{"formula": "InNbO₄", "sg": "F4̄3m, #216", "xc": "DFT (r2SCAN)", "lowest optical phonon at the zone centre (negative if imaginary) [cm⁻¹]": 14.01, "mean electronic relative permittivity": 2.297, "long-wavelength refractive index (mean over directions)": 1.516, "birefringence (extraordinary less ordinary index)": 0.000}
{"formula": "Ta₈SiC₃", "sg": "P3̄m1, #164", "xc": "r2SCAN+SOC", "volume [Å³/atom]": 15}
{"formula": "CdAlBiTe", "sg": "R3m, #160", "xc": "DFT (r2SCAN)", "theoretical smallest direct gap [eV]": 0.377}
{"formula": "CsNaLi₄AsP", "sg": "Pmm2, #25", "xc": "hybrid DFT (HSE06)", "theoretical band gap [eV]": 0.9}
{"formula": "Si4C3Ge", "sg": "I-42m", "xc": "DFT (PBEsol)", "formation energy [eV/atom]": 0.1}
{"formula": "Sc₂GaN₃", "sg": "I4/mmm, #139", "case": "+2% (001) biaxial strain", "xc": "ωB97X", "theoretical band gap [eV]": 6.3}
{"formula": "HfZrBr₈", "sg": "P2, #3", "xc": "r2SCAN+D3(BJ)-ATM", "formation energy [eV/atom]": -1.8}
{"formula": "V₃Fe", "sg": "Pm3̄n, #223", "case": "-2.25% (001) biaxial strain", "xc": "AM05", "theoretical band gap [eV]": 0.0}
{"formula": "half-Heusler ZrRhBi", "xc": "optB88-vdW", "lowest optical phonon at the zone centre (negative if imaginary) [cm⁻¹]": 154.4}
{"formula": "W2Nb2Si3Ge", "sg": "Pm", "xc": "DFT (r2SCAN)", "formation energy [eV/atom]": -0.1}
{"formula": "Ba₂Sc₂P₂O", "sg": "I4/mmm, #139", "xc": "SevenNet-l3i5 (machine-learned potential)", "lowest optical phonon at the zone centre (negative if imaginary) [cm⁻¹]": 51.59}
{"formula": "beta-As₂Te₃", "xc": "HSE06+D3(BJ)", "theoretical smallest direct gap [eV]": 0.254, "experiment": "As2Te3 (C2/m): band gap 1.0 eV (298 K)"}